[r²SCAN] Mg₃Ga₂S₆ (magnesium gallium sulfide) [R3, #146]: net magnetization = 0.00 μB/atom
[r2SCAN+D4] Sb4Se3 [R-3m]: net magnetization = 0.00 μB/atom
[r2SCAN+D4] Ge1 S7 Sb4 [P3̄m1, #164]: net magnetization = 0.00 μB/atom
[r²SCAN] LiNb₇O₁₂ (lithium niobium oxide) [P2₁/c, #14]: net magnetization = 0.00 μB/atom
[r²SCAN] CdAs2O6 [P-31m]: net magnetization = 0.00 μB/atom
[HSEsol] AgZnInTe₃ (silver zinc indium telluride) [Cm, #8]: net magnetization = 0.00 μB/atom
[r2SCAN+rVV10] intermetallic OsIn₃ [P4₂/mnm, #136]: net magnetization = 0.00 μB/atom
[r2SCAN+rVV10] Hf2TiO6 [P21/c]: net magnetization = 0.00 μB/atom
[r²SCAN] Zr₂CoSi₂ (zirconium cobalt silicide) [C2/m, #12]: net magnetization = 0.00 μB/atom
[r²SCAN] Ta₃GaSi (tantalum gallium silicide) [Pmc2₁, #26]: net magnetization = 0.00 μB/atom
[r²SCAN] K2NiF4-type Rb₂MgF₄ [I4/mmm, #139]: net magnetization = 0.00 μB/atom
[r2SCAN+rVV10] Ca3 La2 O12 Sb2 Sr1 [P1, #1]: net magnetization = 0.00 μB/atom
[r²SCAN] HfZrCo₄B₄ (hafnium zirconium cobalt boride) [P4/mmm, #123]: net magnetization = 0.00 μB/atom
[r2SCAN+rVV10] Nb₅Te (niobium telluride) [Cmmm, #65]: net magnetization = 0.00 μB/atom
[r²SCAN] ZrNi4Ge2 [P42/mnm]: net magnetization = 0.00 μB/atom
[r²SCAN] Al40 As1 O96 Sc23 [C222, #21]: net magnetization = 0.00 μB/atom
[HSE06] ZrGe2O6 [P-31m]: net magnetization = 0.00 μB/atom
[HSE06] Sr₂MnSi₂O₇ melilite: net magnetization = 0.00 μB/atom
[r2SCAN+rVV10] AgZn3GaS5 [P1]: net magnetization = 0.00 μB/atom
[r²SCAN] ordered Ba₀.₂₅Sr₀.₇₅O [Pm3̄m, #221]: net magnetization = 0.00 μB/atom
[r²SCAN] MoRu6Ga5 [Cmmm]: net magnetization = 0.00 μB/atom
[r2SCAN+rVV10] Cl1 La4 Sb3 [I4/mmm, #139]: net magnetization = 0.00 μB/atom
[r²SCAN] Ba2YPaO6 [Fm-3m]: net magnetization = 0.00 μB/atom
[r2SCAN+U] ludwigite-type Ni₂AlO₂(BO₃): net magnetization = 0.00 μB/atom